First-principles data

harmonic transition-state theory on RPBE//rev-vdW-DF2 run on the reaction Al(CH2CHCH2)(N(CH3)2)* → Al(N(CH3)2)* + CH2CHCH2* on Al/Ir-terminated IrAl(110) finished: decadic logarithm of the forward rate coefficient in s⁻¹ at 200 °C = 11.3, decadic logarithm of the forward rate coefficient in s⁻¹ at 300 °C = 11.8, decadic logarithm of the forward rate coefficient in s⁻¹ at 400 °C = 12.2, log10(k_rev/s⁻¹) at 300 °C, per site at unit coverages = 4.2
DFT-PBEsol run on wurtzite-structure ZnO with 16.7% of its cation sites occupied by Be, zero external stress, random alloy modelled by one Zn₄₀Be₈O₄₈ SQS (remark: not checked against measurements) finished: static dielectric constant perpendicular to c at fixed strain = 9.41, static dielectric constant parallel to c at constant strain, ε∥^S = 10.32